Simulation summary

Formula  Symmetry  Case  Method  Remark  Result
MgSnAt4  C2/m  -  r2SCAN+rVV10  -  theoretical band gap 1.74 eV
Y-Ag compound Y₅Ag  P4/mmm, No. 123  -  r2SCAN  -  incompressibility 43 GPa
copper bismuth oxide CuBiO₂  P-1, No. 2  Zn-on-Cu substitution (ZnCu) (site 2 of 2), 1 in every 6 substituted  HSE06  doubtful: it includes the strain energy of another functional's geometry  ΔE_sub 0.87 eV
Ba5Ag  P4/mmm  -  MACE-MPA-0 (machine-learned potential)  -  wavenumber of the lowest-lying optical phonon at the Brillouin zone centre (negative if imaginary) 23.07 cm^-1
calcium iridium nickel phosphide CaIrNiP₂  I-4m2, No. 119  (100) slab, thickness t = 9.9 Å  r2SCAN  -  density of states N(E) averaged over approximately EF ± 0.2 eV 0.481 states/eV per atom
Ga5N4As  R3m  P substituting for N (site 2 of 4), 1 in 16  LDA  -  density of states N(E) averaged over approximately EF ± 0.4 eV 0.092 states/eV per atom
(100) scandium nickel borocarbide surface  I4/mmm, No. 139  thickness t = 6.7 Å  HSE06  doubtful: it includes the strain energy of another functional's geometry  E_surf 2.43 J/m²
zirconium tantalum iridium silicide ZrTaIr₂Si₂  P2₁/m, No. 11  Ge-on-Si substitution (GeSi) (9-fold site), 1 in every 8 substituted  HSE06  -  ΔE_sub 0.90 eV
barium strontium rhodium hydride BaSrRhH₅  Imm2, No. 44  -  r2SCAN  -  ΔH_mix relative to Sr₂RhH₅ (I4mm) and Ba₂RhH₅ (I4mm) 12.27 meV/atom
TaNbMo2As8  Pm  -  HSE06  -  average volume per atom 17.2 Å3/atom
Pb3Sn2HgSe6  P-1  Sb substituting for Pb (site 2 of 2), 1 in 9  rev-vdW-DF2  doubtful: it includes the strain energy of another functional's geometry  ΔE_sub 0.84 eV
Na2PdCl6  -  neutral Na-on-Pd antisite in a sheet, 36-atom cell  optB86b-vdW  -  total spin magnetic moment of the cell 3 Bohr magnetons; largest atomic spin magnetic moment 0.297 Bohr magnetons
Ca₆SeTe₂S₃  C2, No. 5  -  SOGGA11  -  aggregate shear-wave velocity VS 2.878 km/s; ΘD (elastic) 315.4 K
Sn₂AsTe  R-3m, No. 166  I-on-Te substitution (ITe), 1 in every 7 substituted  r2SCAN  -  ΔE_sub -0.21 eV
Ta-Nb-Rh compound TaNb₂Rh₃  P4/mmm, No. 123  -  r2SCAN  -  density of states N(E) averaged over approximately EF ± 0.4 eV 0.776 states/eV per atom
Sr2Ga2Ge  C2/m  (010) surface, 4.2 Å film  HSE06  -  theoretical band gap 0.00 eV
MoW₃S₄Se₂Te₂  P3m1, No. 156  neutral S vacancy (VS) (site 4 of 4), 36-atom cell, μi = μi(pure element)  rVV10  -  E_f 3.65 eV
ordered Cd₀.₅Zn₀.₅Se  Pmn2₁, No. 31  -  PET-OMAD-S (machine-learned potential)  -  average volume per atom 25.1 Å3/atom
Cd₂Cu₂Cs₂SeS₃  Cm, No. 8  -  r2SCAN+rVV10  -  CBM effective mass 0.37 m_e
iridium rhodium zinc silicide IrRhZnSi  F-43m, No. 216  -  LDA  -  density of states N(E) averaged over approximately EF ± 0.4 eV 0.457 states/eV per atom
CaCl2  P42/mnm  (101) surface, 13.9 Å film  mBEEF  -  CBM depth below vacuum 2.02 eV
GaAl4P2As3  R3m  (11-20) surface, 7.9 Å film  PBEsol  -  valence band maximum below the vacuum level 5.44 eV
Bi₄Te₄SeS  P2/m, No. 10  -  PET-OMAD-S+D3(BJ) (machine-learned potential)  -  average volume per atom 29.3 Å3/atom
SrPd2Al  P63/mmc  (10-10) surface, 3.8 Å film  PBEsol  -  density of states N(E) averaged over approximately EF ± 0.2 eV 0.560 states/eV per atom
(001) MoGe₂O₆ surface  C2/c, No. 15  thickness t = 7.9 Å  HSE06  doubtful: it includes the strain energy of another functional's geometry  E_surf 0.89 J/m²
tantalum nickel germanide TaNiGe  Pnma, No. 62  (010) slab, thickness t = 3.7 Å  r2SCAN  -  electron work function 4.53 eV
Mg-Rh-Pd-Au compound Mg₄RhPd₂Au  R-3m, No. 166  (11-20) slab, thickness t = 8.9 Å  HSE06  -  electron work function 4.13 eV
calcium copper zinc silicide Ca₂Cu₄ZnSi₃  P-4m2, No. 115  neutral Si vacancy (VSi) (4-fold site), 30 atoms per supercell  r2SCAN  -  density of states N(E) averaged over approximately EF ± 0.4 eV 0.408 states/eV per atom
Rb2AgAuH6  I4/mmm  neutral Ag vacancy, 40-atom cell  HSE06  -  total spin magnetic moment of the cell 1 Bohr magnetons
WTaSSe₃  P3m1, No. 156  neutral W vacancy (VW) (next to 6 Se), 36 atoms per supercell  rVV10  -  density of states N(E) averaged over approximately EF ± 0.4 eV 0.604 states/eV per atom
Ta₂CSb₂  R-3m, No. 166  atomically thin sheet, 3-layer  r2SCAN+D3(BJ)  doubtful  electron work function 4.48 eV
potassium scandium bismuth selenide K₂Sc₂Bi₂Se  I4/mmm, No. 139  neutral Se vacancy (VSe), 35 atoms per supercell  HLE17  -  density of states N(E) averaged over approximately EF ± 0.4 eV 0.352 states/eV per atom